According to DFT (PBEsol), monoclinic O10 Sb2 Ta1 V1 (Cm) (remark: doubtful: it includes the strain energy of another functional's geometry) has an energy of mixing from TaSbO5 and VSbO5 in the Pm structure of -2.516 meV/atom.
At the DFT (r2SCAN) level, the (110) surface of TiMoN (I41md) (5.9 Å film) shows a surface energy of 2.84 J/m2.
At the DFT (PBE) level, PbZr3O8 (Cmmm) shows a hole mass (harmonic mean over directions) of 1.871 m_e.
At the DFT-LDA level, hcp cobalt shows a net magnetic moment of 1.65 μB/atom. Experiment gives it a saturation moment per atom of 1.7 μB (hcp).
According to DFT (PBE), α-GeSe (Pnma) has a computed band gap of 0.62 eV. Experimentally, it has a band gap of 1.16 eV (orthorhombic).
According to PBE+D3(BJ), the (0001) surface plane of hexagonal tin (Sn) (P6_3/mmc) (15.3 Å film with H-terminated surfaces) has a work function of 4.41 eV.
According to mBJ, tetragonal hafnium oxide (HfO2) (P4_2/nmc) has a computed widest gap near the Fermi level of 6.269 eV and a computed gap between filled and empty levels of 6.269 eV. Experimentally, HfO2 (phase not stated) has a band gap of 5.8 eV.
At the DFT (PBEsol) level, tetragonal As2 Cu1 Ni1 Sr1(100) (I-4m2) (8.3 Å slab) shows a surface energy of 0.96 J/m2.
At the DFT (PBEsol) level, the (11-20) surface of GaBAs2 (R3m) (7.4 Å film) shows an electron affinity of 4.44 eV.
At the PBE+D3(BJ) level, a nanosheet of tolbachite (copper(II) chloride) (2-layer slab) shows an ionization energy of 6.60 eV.
According to DFT (r2SCAN), tetragonal In1 N4 Sc2 Y1 (I-4m2) has a computed widest gap near the Fermi level of 1.172 eV and a computed gap between filled and empty levels of 1.172 eV.
At the DFT-LDA level, a neutral tellurium vacancy (site 2 of 5) in monoclinic Mo4 S3 Te5 (Cm) (24-atom cell, chemical potentials of the pure elements) (remark: doubtful: it includes the strain energy of another functional's geometry) shows a formation energy of 2.97 eV.
According to DFT (r2SCAN), a manganese-on-cobalt substitution in trigonal Co2 Ni1 Si6 (P-3m1) (12.5% Mn-doped) has a density of states within about 0.4 eV of the Fermi level of 0.240 states/eV per atom and a spin polarisation near the Fermi level of -8.81 %.
According to DFT (PBE), a magnesium-on-indium substitution in delafossite silver indium oxide (R-3m) (14.3% Mg-doped) (remark: doubtful) has a net spin moment of the cell of 0.000 μB and a largest spin moment on one atom of 0.000 μB.
At the AM05 level, R8 silicon(11-20) (R-3) (16.5 Å film with H-terminated surfaces) shows an electron affinity of 4.02 eV.
At the DFT (r2SCAN) level, rhombohedral Cu1 Ir1 Lu4 Zn2(10-10) (R-3m) (6.9 Å slab) shows a density of states within about 0.2 eV of the Fermi level of 0.569 states/eV per atom.